Computed values

* molybdenum in place of an tantalum atom in amorphous Ta4N, mean value over the sites sampled: RPBE on r2SCAN geometries (remark: not checked against measurements; a learned potential made the glass; sites were chosen for an easy hop of the host's atom) barrier to jump into a neighbouring Ta vacancy 1.02 eV
* polar orthorhombic (Pca21) HfO2, (111) film at -1% biaxial strain, uniform polarization reversal with the polar and spacer layers swapping roles: PBEsol (remark: the same calculation in r2SCAN+rVV10 missed its lab check; another path to the same state is lower; real films switch at far lower fields) forward-switching intrinsic E_c, from the steepest gradient of the energy–polarization path 15.7 MV/cm, intrinsic coercive field for backward switching, from the steepest slope of the energy path 15.7 MV/cm
* pristine TiN(100), reaction MoF6 → MoF6* (between the inhibitors) at a full inhibitor layer of aniline (bound by aniline → C6H6N* + ½ H2; 4.5 per nm²), in-plane cell area 1.78 nm²: rev-vdW-DF2//r2SCAN+rVV10 (remark: not checked against measurements) reaction energy with the products still adsorbed, referenced to the separated reactants -1.15 eV
* H interstitial near the SiO2/4H-SiC(1-100) interface, 5.6 Å into the amorphous SiO2 from interface 2, bonded to 1 O at charge +1, bonded to 1 Si at charge -1, Fermi level at the VBM of 4H-SiC, against H2 molecules: r2SCAN (remark: one site in one model; not checked against measurements) ΔE_f, charge state +1 -0.15 eV, ΔE_f, charge state -1 3.24 eV
* one tungsten atom incorporated on the molybdenum sublattice of Mo3Si at 0.6 Å below the silicon-terminated (110) face: rev-vdW-DF2 W height above the topmost atoms of the clean surface -0.58 angstrom, Δr(W) relative to the lattice site 0.02 angstrom, W–Mo nearest-neighbour distance 2.50 angstrom, W–Si nearest-neighbour distance 2.61 angstrom, q_Bader(W) 0.28 e, largest shift in a host atom's position 0.02 angstrom
* electron ionization of gaseous SbH2(NCO) with neutral loss of SbH2 to leave NCO⁺ and 2 free electrons: ωB97M-V//ωB97X-D3(BJ) (remark: not checked against measurements) thermochemical onset at 0 K 14.80 eV
* Ta(NMe2)5 adsorbed on amorphous SiO2 with 4.1 OH per nm², coverage 0.69 per nm², reacted: TaC10H31N5 (with H from the surface, on O): HSE06-D3//r2SCAN+rVV10 (remark: the same calculation in r2SCAN+rVV10 missed its lab check; one small patch, and a learned potential made the glass; the surface is metastable, as it has a lower form; other products may be lower) E_ads for reactive adsorption from the gas phase (negative if exothermic) -2.14 eV
* gas-phase dissociation InF3(OMe2) → InF3 + Me2O: ωB97M-V//ωB97X-D3(BJ) (remark: not checked against measurements) dissociation energy at 0 K 1.19 eV
* w-aluminum nitride, tungsten interstitial (W_i): r2SCAN with HSE06 band edges (remark: a lower state may be missing; an unsure finite-size correction; such peaks were too low in GaN) E_em (radiative h⁺ capture, initial charge +1) 2.35 eV
* Li3Au (space group Fm-3m, No. 225), r2SCAN-optimized geometry: PBEsol (remark: the lattice has imaginary phonons at 295 K in one or more functionals) ρ₀λ product (constant mean free path approximation) 12.3 ×10⁻¹⁶ Ω m²
* HN(CH3)2(a) → CH3NHCH2(a) + H(a) on the Ru(0001) facet: harmonic transition-state theory on RPBE//rev-vdW-DF2 log10 of the rate constant of the forward reaction in s⁻¹ at 200 °C 5.5, log10 of the rate constant of the forward reaction in s⁻¹ at 300 °C 6.7, log10 of the rate constant of the forward reaction in s⁻¹ at 400 °C 7.6, log10(k_rev/s⁻¹) at 300 °C, per site at unit coverages 5.5, reactive sticking coefficient at 300 °C (log10) -7.1
* gaseous Sb(NMe2), name: (dimethylamido)antimony: r2SCAN-D4//ωB97X-D3(BJ) (remark: not checked against measurements; a ground state's spin is unsure) vertical ionisation energy (VIE) 6.88 eV, adiabatic ionization potential 6.83 eV, vertical electron affinity EA_v 0.88 eV, EA_ad 1.00 eV